Formula  System  Method  Remark  Result
short-circuited TiN(111)/Al0.67Sc0.33N(0001)/TiN(111) capacitor with a wurtzite film and Ti-terminated electrodes  8 cation layers, zigzag-chain ordered alloy, rock-salt TiN lattice-matched to the film, abrupt monodomain, interfacial electrode metal plane at the top interface substituted by Ta, polarization directed toward the top interface  r²SCAN+rVV10  not checked against measurements; the electrode is strained by up to 5.6%  normal component of the zero-field polarization for the geometry of the film's central layers, measured from the centrosymmetric layered hexagonal structure 111.1 μC cm⁻²; D-field in the middle of the film 113.7 μC cm⁻²; relative change in out-of-plane lattice spacing from bulk to film center at the same in-plane lattice 0.6 %
shorted metal-ferroelectric-metal structure of Pca2_1 ZrO2(001) with W(110) as top and bottom electrodes  8 cation planes thick, bcc W strained to fit the film, abrupt single-domain model, polarization counted from cubic fluorite, with 1/2 O removed for each outermost cation at its top interface, polarized toward the top interface  r²SCAN+rVV10  not checked against measurements  normal component of the zero-field polarization for the geometry of the film's central layers, measured from centrosymmetric cubic fluorite 51.5 μC cm⁻²; D-field in the middle of the film 51.0 μC cm⁻²; relative change in out-of-plane lattice spacing from bulk to film center at the same in-plane lattice -0.1 %; mean cation–anion relative polar displacement along the plane normal in the bulk 0.29 Å
RuAl(110)/Pca2_1-Hf0.5Zr0.5O2(001)/RuAl(110) heterostructure under short-circuit boundary conditions  8 cation planes thick, ordered alloy, CsCl-type RuAl strained to fit the film, abrupt single-domain model, polarization counted from cubic fluorite, with 1 O removed for each outermost cation at its top interface, polarized away from the top interface  r²SCAN+rVV10  not checked against measurements  normal component of the zero-field polarization for the geometry of the film's central layers, measured from centrosymmetric cubic fluorite 56.6 μC cm⁻²; D-field in the middle of the film 57.3 μC cm⁻²; relative change in out-of-plane lattice spacing from bulk to film center at the same in-plane lattice -0.2 %; mean cation–anion relative polar displacement along the plane normal in the bulk 0.29 Å
a shorted capacitor of wurtzite AlN (0001) between Ti-ended TiN(111) electrodes  8 cation planes thick, rock-salt TiN strained to fit the film, abrupt single-domain model, with 1/3 N removed for each outermost cation at its top interface, polarized toward the top interface  r²SCAN+rVV10  not checked against measurements  normal component of the zero-field polarization for the geometry of the film's central layers, measured from the centrosymmetric layered hexagonal structure 134.8 μC cm⁻²; relative change in out-of-plane lattice spacing from bulk to film center at the same in-plane lattice -0.1 %; mean cation–anion relative polar displacement along the plane normal in the bulk 0.59 Å
shorted metal-ferroelectric-metal structure of Pca2_1 HfO2(001) with W(110) as top and bottom electrodes  body-centred cubic W strained onto a film of 10 cation planes, atomically abrupt contacts, single-domain state, zero of polarisation at cubic fluorite  r²SCAN+rVV10  not checked against measurements  normal component of the zero-field polarization for the geometry of the film's central layers, measured from centrosymmetric cubic fluorite 57.7 μC cm⁻²; D-field in the middle of the film 58.7 μC cm⁻²; relative change in out-of-plane lattice spacing from bulk to film center at the same in-plane lattice -0.1 %; mean cation–anion relative polar displacement along the plane normal in the bulk 0.29 Å
tetragonal (P4mm) PbTiO3(001) sandwiched between RuO2-terminated SrRuO3(001) electrodes under short-circuit conditions  PbO-terminated film of 17 cation planes between cubic perovskite SrRuO3 electrodes strained to fit it, abrupt single-domain, a full La layer substituting the film's top terminal cations, P pointing toward the bottom electrode  r²SCAN+rVV10  not checked against measurements; carriers spilled into the film in r2SCAN+rVV10, so barriers and fields reflect a pinned band edge, not the interface  polarization perpendicular to the film for the geometry of its central layers, taken at zero electric field 79.7 μC cm⁻²
W(110)/wz-Al0.67Sc0.33N(0001)/W(110) heterostructure under short-circuit conditions  8 cation planes thick, ordered alloy with zigzag chains of the rarer cation, bcc W strained to fit the film, abrupt single-domain model, with 1/3 N added for each outermost cation at its top interface, polarized away from the top interface  r²SCAN+rVV10  not checked against measurements  normal component of the zero-field polarization for the geometry of the film's central layers, measured from the centrosymmetric layered hexagonal structure 107.7 μC cm⁻²; D-field in the middle of the film 108.4 μC cm⁻²; relative change in out-of-plane lattice spacing from bulk to film center at the same in-plane lattice 0.1 %; mean cation–anion relative polar displacement along the plane normal in the bulk 0.50 Å